Calculated properties

* clean Ir(111), N atom (in C4H12N2Si; bonded to 2 C and Si, and to Ir of the surface) of reacted SiH2(NMe2)2 (split into C4H12N2Si (on Ir) and 2 × H (on Ir)), coverage 0.98 per nm²: r2SCAN ΔSCF on r2SCAN+rVV10 geometries (remark: its lab check passed, but had no case like this; other products may be lower) core-level N 1s binding energy (from the Fermi level, calibrated to one measured line) 398.89 eV
* (101) face of alpha-cristobalite SiO<sub>2</sub> carrying 4.9 hydroxyls per square nanometre as single silanols, N atom (in C2H7GaN; bonded to 2 H and Ga; accepting an H bond from O) of the adsorbed product of the step O-GaEt2* + NH3 → O-GaEt(NH2)* + C2H6 (earlier: GaEt3 binds at O-H and loses Et as C2H6), coverage 0.61 per nm²: HSE06 ΔSCF on r2SCAN+rVV10 geometries (remark: its lab check passed, but had no case like this; the product may have lower forms) core-level N 1s binding energy (from the vacuum level of the adsorbate-free surface, calibrated to one measured line) 404.39 eV
* chlorinated α-Al2O3(0001), with 5.1 terminal Cl and 5.1 bridging OH per nm², N atom (in C4H12NSi; bonded to 2 C and Si, and to Al of the surface) of the adsorbed product of the step O-H* + SiH2(NEt2)2 → O-SiH2(NEt2)* + HNEt2, coverage 0.73 per nm²: HSE06 ΔSCF on r2SCAN+rVV10 geometries (remark: its lab check passed, but had no case like this; the product may have lower forms) core-level N 1s binding energy (from the vacuum level of the adsorbate-free surface, calibrated to one measured line) 405.41 eV
* (111) face of TiN with NH filling all positions of the missing next nitrogen layer, N atom (bonded to 2 H, and to Ti of the surface) of intact adsorbed NH2, coverage 1.08 per nm²: RPBE ΔSCF on r2SCAN+rVV10 geometries (remark: its lab check passed, but had no case like this; an idealized termination; at best metastable, as a reacted form is lower; a bond of the surface opens; the hole is probably overscreened in this small cell) core-level N 1s binding energy (from the Fermi level, calibrated to one measured line) 398.63 eV, core-level N 1s binding-energy shift (relative to the substrate's own line) 1.41 eV
* bare, unpassivated (110) GaAs, N atom (bonded to 2 C and Hf, and to Ga of the surface) of intact adsorbed HfCp(NMe2)3, coverage 0.74 per nm²: PBEsol ΔSCF on r2SCAN+rVV10 geometries (remark: its lab check passed, but had no case like this) core-level N 1s binding energy (from the vacuum level of the adsorbate-free surface, calibrated to one measured line) 403.60 eV
* bare, unpassivated (10-10) AlN, surface N atom (bonded to 4 Al; 0.1 Å below the adsorbate-free surface's top heavy atom) beside reacted MoF6 (split into F4Mo (on Al and N) and 2 × F (on Al)), coverage 1.08 per nm²: HSE06 ΔSCF on r2SCAN+rVV10 geometries (remark: its lab check passed, but had no case like this; other products may be lower) core-level N 1s binding energy (from the vacuum level of the adsorbate-free surface, calibrated to one measured line) 400.94 eV, core-level N 1s binding-energy shift (relative to the substrate's own line) -0.18 eV
* OH-terminated m-HfO<sub>2</sub>(-111) (terminal OH: 2.3 nm⁻², bridging OH: 2.3 nm⁻²), N atom (bonded to 2 C and Sn; N-C 1.44 to 1.45 Å, N-Sn 2.08 Å) of intact adsorbed Sn(NMe2)4, coverage 0.76 per nm²: HSE06 ΔSCF on r2SCAN+rVV10 geometries (remark: its lab check passed, but had no case like this; at best metastable, as a reacted form is lower) core-level N 1s binding energy (from the vacuum level of the adsorbate-free surface, calibrated to one measured line) 402.39 eV
* clean (0001) surface of hexagonal La<sub>2</sub>O<sub>3</sub>, N atom (bonded to 2 H and C, and to La of the surface; donating 2 H bonds to O) of intact adsorbed aniline, coverage 0.83 per nm²: HSE06 ΔSCF on r2SCAN+rVV10 geometries (remark: its lab check passed, but had no case like this; a little less sure, as it converged slowly) core-level N 1s binding energy (from the vacuum level of the adsorbate-free surface, calibrated to one measured line) 404.13 eV
* (2×1)-reconstructed Si(100) surface with each dimer atom capped by one H, N atom (bonded to 2 H, and to Si of the surface) of intact adsorbed NH2, coverage 0.85 per nm²: r2SCAN ΔSCF on r2SCAN+rVV10 geometries (remark: its lab check passed, but had no case like this; at best metastable, as a reacted form is lower; a bond of the surface opens) core-level N 1s binding energy (from the vacuum level of the adsorbate-free surface, calibrated to one measured line) 403.05 eV
* bare Cu(111), N atom (bonded to 2 C and Zr, and to Cu of the surface; one of 2 alike) of intact adsorbed Zr(NEtMe)4, coverage 0.67 per nm²: RPBE ΔSCF on r2SCAN+rVV10 geometries (remark: its lab check passed, but had no case like this) core-level N 1s binding energy (from the Fermi level, calibrated to one measured line) 398.10 eV
* β-Si<sub>3</sub>N<sub>4</sub> (0001) surface without adsorbates, N atom (bonded to 2 C and Ti, and to Si of the surface; one of 3 alike) of intact adsorbed Ti(NMe2)4, coverage 0.67 per nm²: PBEsol ΔSCF on r2SCAN+rVV10 geometries (remark: its lab check passed, but had no case like this; the surface is metastable, as it has a lower form; at best metastable, as a reacted form is lower) core-level N 1s binding energy (from the vacuum level of the adsorbate-free surface, calibrated to one measured line) 405.40 eV, core-level N 1s binding-energy shift (relative to the substrate's own line) 2.59 eV
* (111)-oriented bixbyite In<sub>2</sub>O<sub>3</sub> with a bare surface, N atom (bonded to 2 C and Hf, and to In of the surface; one of 2 alike) of intact adsorbed Hf(NEtMe)4, coverage 0.56 per nm²: r2SCAN ΔSCF on r2SCAN+rVV10 geometries (remark: its lab check passed, but had no case like this) core-level N 1s binding energy (from the vacuum level of the adsorbate-free surface, calibrated to one measured line) 403.48 eV
* (10-10) surface of GaN with one OH group bound to each outermost gallium atom and one hydrogen atom to each outermost nitrogen atom, N atom (in C8H25HfN4; bonded to H, 2 C and Hf) of reacted Hf(NMe2)4 (split into C6H18HfN3 (on O) and C2H7N (with H from the slab, with no bond to the surface)), coverage 1.01 per nm²: r2SCAN ΔSCF on r2SCAN+rVV10 geometries (remark: its lab check passed, but had no case like this; other products may be lower) core-level N 1s binding energy (from the vacuum level of the adsorbate-free surface, calibrated to one measured line) 404.46 eV, core-level N 1s binding-energy shift (relative to the substrate's own line) 2.29 eV, initial-state part of the N 1s shift (relative to the substrate's own line) 0.52 eV, final-state (screening) part of the N 1s shift (relative to the substrate's own line) 1.77 eV
* hydroxylated m-ZrO<sub>2</sub>(-111) at a bridging OH coverage of 4.5 nm⁻², N atom (bonded to 2 C and Zr, and to Zr of the surface; one of 2 alike) of intact adsorbed Zr(NEtMe)4, coverage 0.75 per nm²: PBEsol ΔSCF on r2SCAN+rVV10 geometries (remark: its lab check passed, but had no case like this; a bond of the surface opens) core-level N 1s binding energy (from the vacuum level of the adsorbate-free surface, calibrated to one measured line) 402.39 eV
* hydroxylated β-Ga2O3(010), with 5.8 terminal OH and 5.8 bridging OH per nm², N atom (in C6H18N3Zr; bonded to 2 C and Zr, and to Ga of the surface) of the adsorbed product of the step O-H* + Zr(NMe2)4 → O-Zr(NMe2)3* + HNMe2, coverage 0.73 per nm²: HSE06 ΔSCF on r2SCAN+rVV10 geometries (remark: its lab check passed, but had no case like this; the product may have lower forms) core-level N 1s binding energy (from the vacuum level of the adsorbate-free surface, calibrated to one measured line) 402.72 eV
* MIM structure with a monoclinic ZrO<sub>2</sub>(010) dielectric, TiN(001) electrodes and 5.5 × 10¹⁴ cm⁻² of excess O, N atom (bonded to 1 N at 1.34 Å and 3 Ti at 2.03 to 2.08 Å; 2.5 Å from the defect's centre; 0.4 Å into the electrode from the electrode's outer plane) at interstitial F (2.4 Å into the electrode from the electrode's outer plane) in a stack: r2SCAN ΔSCF (remark: atoms' shifts narrowly missed their lab check; one small model of the interface; includes a wider rearrangement of the stack; atoms move off their sites) core-level N 1s binding energy (from the Fermi level, calibrated to one measured line) 397.68 eV, core-level N 1s binding-energy shift (relative to the mean line inside the electrode without the defect) 0.51 eV
* amorphous Si2N2O with 1.7 NH2, 3.4 OH and 3.4 NH per nm², surface N atom (bonded to 2 H and Si, and to Zr of the adsorbate; level with the adsorbate-free surface's top heavy atom; one of 2 alike) beside intact adsorbed ZrCl4, coverage 0.85 per nm²: r2SCAN ΔSCF on r2SCAN+rVV10 geometries (remark: its lab check passed, but had no case like this; one small patch, and a learned potential made the glass; the surface is metastable, as it has a lower form) core-level N 1s binding energy (from the vacuum level of the adsorbate-free surface, calibrated to one measured line) 404.35 eV, core-level N 1s binding-energy shift (relative to the substrate's own line) 2.15 eV, initial-state part of the N 1s shift (relative to the substrate's own line) 1.41 eV, final-state (screening) part of the N 1s shift (relative to the substrate's own line) 0.74 eV
* bare (101) surface of anatase TiO<sub>2</sub>, N atom (in C8H24N4Ta; bonded to 2 C and Ta, and to Ti of the surface; one of 3 alike) of the adsorbed product of the step Ta(NMe2)5 → Ta(NMe2)4* + NMe2*, coverage 0.86 per nm²: HSE06 ΔSCF on r2SCAN+rVV10 geometries (remark: its lab check passed, but had no case like this; the product may have lower forms) core-level N 1s binding energy (from the vacuum level of the adsorbate-free surface, calibrated to one measured line) 403.78 eV